First-principles data

r2SCAN+U run on rhombohedral AgNiF₃ (space group R-3) finished: E_hull = 39 meV/atom, mass density = 5.52 g/cm^3
r²SCAN run on tetragonal Mg₂Rh₅AgB₂ (space group P4/mbm) finished: n(Rh 4d) per atom summed over filled states = 8.4, occupied Rh 4d band center relative to the Fermi level = -2.54 eV, n(Ag 4d) per atom summed over filled states = 9.7, occupied Ag 4d band center relative to the Fermi level = -4.63 eV, n(B 2p) per atom summed over filled states = 2.4, occupied B 2p band center relative to the Fermi level = -4.50 eV